First-principles data

r2SCAN gives C_O defect near the interface between amorphous HfO2 and the amorphous InGaZn4O7 beneath it (6.2 Å into the amorphous InGaZn4O7 from interface 1) (remark: one site in one model; shallow levels aren't counted; includes a wider rearrangement of the stack) a Fermi-level-independent charge state in the band gap of amorphous InGaZn4O7 of 6 e.